First-principles data

FeSi-type manganese monosilicide by B3LYP -> formation energy 0.12 eV per atom [observed: formation enthalpy -14.48 kcal/mol (298 K)]
sodium beta-alumina (NaAl11O17) by revPBE -> formation energy -2.77 eV per atom
FeB-type MnB [Pnma] by vdW-DF3-opt2 -> formation energy -0.51 eV per atom [observed: formation enthalpy -75.3 kJ/mol (orthorhombic, 298.15 K)]
cubic ytterbium hexaboride [Pm-3m, cubic] by HSEsol -> formation energy -0.43 eV per atom
pyrite-type rhodium diselenide [Pa-3, cubic] by PBEsol -> formation energy -0.46 eV per atom
monoclinic SnGeS3 [P2_1/c, monoclinic] by PBEsol -> formation energy -0.40 eV per atom
Fe4O5 [Cmcm] by HSE06 -> formation energy -1.60 eV per atom
cubic rhenium monosilicide [P2_13, cubic] by r²SCAN+rVV10 -> formation energy -0.30 eV per atom [observed: formation enthalpy -10.2 kcal/mol, or -0.221 eV/atom (cubic)]
ScCu2 [I4/mmm] by rVV10 -> formation energy -0.28 eV per atom
beta-brass (CuZn) [Pm-3m, cubic] by SCAN -> formation energy -0.10 eV per atom [observed: formation enthalpy -23 kJ/mol]
B2 thallium chloride by PET-OMATPES (a learned potential that was trained on r²SCAN), at its own relaxed structure and not DFT's -> formation energy -1.17 eV per atom [observed: formation enthalpy -204.1 kJ/mol (298 K)]
scheelite-type zirconium germanate by HSEsol -> formation energy -2.77 eV per atom
perovskite BaZrS3 [Pnma] by PBE -> formation energy -1.86 eV per atom
claudetite (arsenic trioxide) [P2_1/c, monoclinic] by vdW-DF-cx -> formation energy -1.24 eV per atom [observed: formation enthalpy -313 kcal/mol for As4O6 (monoclinic, 298 K)]
lacunar spinel GaMo4S8 [F-43m, cubic] by PBE+D3 -> formation energy -0.84 eV per atom
monoclinic tantalum trichloride [C2/m, monoclinic] by r²SCAN+rVV10 -> formation energy -1.50 eV per atom [observed: TaCl3 (phase not stated): formation enthalpy -581.6 kJ/mol (298 K)]